DFT (PBEsol) predicts that the neutral point defect Si_Ge (next to 3 Si and 1 Sn) in SnSi2Ge3 (P3m1) (relative to the pure elements, supercell of 24 atoms) has a formation energy E_f of 0.10 eV.
PET-MAD-S 1.6 (machine-learned potential) predicts that CdZn2SeTe2 (P3m1) has a minimum optical phonon frequency ω_min at the Γ point (imaginary modes negative) of 31.22 cm^-1.
vdW-DF-C09 predicts that the neutral point defect Te_Sb (site 2 of 3) in BiSb3SeTe5 (Cm) (relative to the pure elements, supercell of 30 atoms) (remark: doubtful: it includes the strain energy of another functional's geometry) has a formation energy E_f of 0.91 eV.
PET-OMAD-S (machine-learned potential) predicts that the (10-11) trigonal tellurium surface (P3121) (12.6 Å thick layer) (remark: doubtful: the cells may differ in a second way, such as a distortion that only some of them made, so their differences needn't come from the stated change) has an E_surf of 0.16 J m⁻².
HSE06@PBE predicts that a sheet of Hf3S4Se2 (C2/m) (1 layer thick) has a calculated Eg^dir of 1.908 eV.
r2SCAN+D4 gives the (11-20) ordered AlP0.5As0.5 surface (R3m) (5.9 Å thick layer) an ionization potential of 5.67 eV.
SevenNet-0+D3(BJ) (machine-learned potential) predicts that the (10-10) wurtzite boron monophosphide surface (11.1 Å thick layer) has an E_surf of 1.57 J m⁻².
PBE+D3(BJ) predicts that a (110) film of ordered Cd0.5Zn0.5Te (~9 Å thick, outermost Te replaced by Se) has an ionization potential of 5.43 eV.
DFT (LDA) gives the point defect In_Ge (site 1 of 3) in ordered Ge0.25Si0.75 (Pm) (site fraction 1/6) (remark: doubtful) a total magnetic moment per cell of 0.002 Bohr magnetons and a highest spin magnetic moment among all atomic sites of 0.000 Bohr magnetons.
DFT (PBE) predicts that the (100) surface of MnP-type PdGe (Pnma) (8.8 Å film) has a mean nearest-neighbour distance of 2.516 Å, a slab thickness between the outermost nuclei of 7.836 Å and a shortest interatomic contact of 2.476 Å.
PBE0@PBE predicts that a (0 1 0) slab of InGaAlAs3 (indium gallium aluminum arsenide) (Imm2) (10.4 Å thick layer) has a calculated bandgap of 2.09 eV.
PW91 predicts that VF2 (P42/mnm) (under +0.5% of biaxial strain in the (001) plane) has a highest spin magnetic moment among all atomic sites of 2.725 Bohr magnetons.